With LDA, we obtain for HfO₂ (polar orthorhombic Pca2₁) doped with Ba on 3.12% of the cation sublattice and charge-balanced by vacancies on 1.56% of O sites ((001) thin film, in-plane biaxial strain -1%, one Hf₃₁BaO₆₃ quasirandom supercell, homogeneous ferroelectric switching along the polar/spacer layer-exchange path) (remark: not checked against measurements) a ferroelectric switching barrier of 89.0 meV per formula unit, an end-point energy difference of the switching path (final minus initial) at fixed dopant arrangement of 35.8 meV per formula unit and a ferroelectric polarization P_s along c, half of the total reversal 2P_s of 55.0 μC/cm2.
Calculations on Mg and Ta co-doped wurtzite AlN (16.7% and 8.33% of cation sites, respectively) (ε = +3% (biaxial), (0001) film, Al₃₆Mg₈Ta₄N₄₈ SQS supercell, collective wurtzite-to-wurtzite inversion via the layered-hexagonal geometry) with r²SCAN (remark: not checked against measurements) yield a ferroelectric switching barrier of 130.7 meV per formula unit, an end-point energy difference of the switching path (final minus initial) at fixed dopant arrangement of 6.1 meV per formula unit and a ferroelectric polarization P_s along c, half of the total reversal 2P_s of 111.4 μC/cm2.
With HSE06 on r²SCAN+rVV10 geometries, we obtain for HfO₂ (polar orthorhombic Pca2₁) doped with Co on 6.25% of the cation sublattice and charge-balanced by vacancies on 3.12% of O sites (zero stress, single Hf₃₀Co₂O₆₂ SQS, homogeneous polarization switching via Pbcm, O ions crossing the cation planes) (remark: not checked against measurements) a ferroelectric switching barrier of 173.7 meV per formula unit.
With r²SCAN+rVV10, we obtain for ZnO (wurtzite, P6_3mc) ((0001) film strained biaxially by +3%, single-domain switching through the nonpolar layered hexagonal structure) (remark: not checked against measurements) a ferroelectric switching barrier of 108.8 meV per formula unit.